DFT results

compound & space group & method & compression modulus [GPa] \\
\hline
Cs2 Mg2 O12 S3 & P2₁3 & DFT (r2SCAN) & 61 \\
Li2 Mo1 O4 & R3̄ & r²SCAN+U & 47 \\
N2 Sc2 Sn2 Ta1 & P6̄m2 & DFT (r2SCAN) & 139 \\
MnNb2O6 & P21/c & DFT (r2SCAN) & 101 \\